We ran PET-OMat-S (machine-learned potential) on the point defect V(Ge)× in monoclinic ordered Ge0.25Sn0.75 [P2/m, monoclinic] (32-atom cell, Sn-rich) and found that its formation enthalpy is 1.01 eV.
We ran DFT-LDA on the point defect P(Ga)× (site 3 of 6) in trigonal Ga3PAs2 [P3m1, trigonal] (36-atom cell, from the pure elements) and found that its formation enthalpy is 2.57 eV.
We ran GGA-PBE on the point defect O(i)× in cubic ordered Ge2.5Si0.5N4 [F-43m, cubic] (28-atom cell, from the pure elements) and found that its formation enthalpy is 1.34 eV.
When the point defect V(Bi)× (6-fold site) in hexagonal intermetallic Sc2GaBi3 [P-6m2, hexagonal] (24-atom cell, from the pure elements) is calculated with GGA-PBE, the formation enthalpy is 2.44 eV.
When a neutral H interstitial in SnGe3 [R3m] (28-atom cell, Sn-rich) is calculated with WC (remark: doubtful: it includes the strain energy of another functional's geometry), the formation enthalpy is 1.10 eV.
We ran r²SCAN on a neutral Ta vacancy in theta-TaN [P-6m2] (36-atom cell, Ta-rich) and found that its formation enthalpy is 3.74 eV.
When a neutral N vacancy (site 4 of 4) in Ga2AlN2P [Cm] (24-atom cell, from the pure elements) is calculated with GGA-PBEsol, the formation enthalpy is 2.60 eV.
We ran vdW-DF-C09 on the point defect W(Te)× (site 5 of 6) in a sheet of WMo3Se2Te6 (24-atom cell, from the pure elements) (remark: doubtful: it includes the strain energy of another functional's geometry) and found that its formation enthalpy is 4.13 eV.
When the point defect V(Hf)× in tetragonal ordered Hf0.5Ti0.5O2 [P-421m, tetragonal] (24-atom cell, from the pure elements) is calculated with GGA-PBE, the formation enthalpy is 15.89 eV.
We ran BLYP on the point defect V(N)× (next to 3 W and 2 Zr) in hexagonal ZrWN2 (zirconium tungsten nitride) [P-6m2, hexagonal] (32-atom cell, from the pure elements) (remark: doubtful: it includes the strain energy of another functional's geometry) and found that its formation enthalpy is 1.39 eV.
When the point defect H(i)× in rhombohedral InGaAl2Se6 (indium gallium aluminum selenide) [R3, rhombohedral] (30-atom cell, from the pure elements) is calculated with PBE+D3(BJ) (remark: doubtful: it includes the strain energy of another functional's geometry), the formation enthalpy is 1.13 eV.
We ran vdW-DF-cx on the point defect Ge(Ga)× in trigonal Ge2SbGaTe5 [P3m1, trigonal] (36-atom cell, from the pure elements) (remark: doubtful: it includes the strain energy of another functional's geometry) and found that its formation enthalpy is 0.25 eV.
When the point defect V(Sn)× in α-Sn [Fd-3m, cubic] (32-atom cell, from the pure elements) is calculated with vdW-DF2, the formation enthalpy is 1.41 eV. In experiments on Sn (I41/amd), the vacancy formation energy is 0.51 eV (assignment to single vacancy uncertain).
We ran PET-OMAD-S (machine-learned potential) on the point defect V(S)× (site 2 of 3) in monoclinic Pb7S6Se [C2/m, monoclinic] (28-atom cell, from the pure elements) and found that its formation enthalpy is 2.16 eV.
We ran PET-OMat-S (machine-learned potential) on the point defect V(Ru)× (next to 4 Al and 4 Ru) in cubic intermetallic Ru3Al [Fm-3m, cubic] (32-atom cell, Al-rich) and found that its formation enthalpy is 0.69 eV.
We ran PET-OMAD-S (machine-learned potential) on the point defect W(Re)× in tetragonal WReO6 (tungsten rhenium oxide) [P4/mmm, tetragonal] (32-atom cell, from the pure elements) and found that its formation enthalpy is -1.73 eV.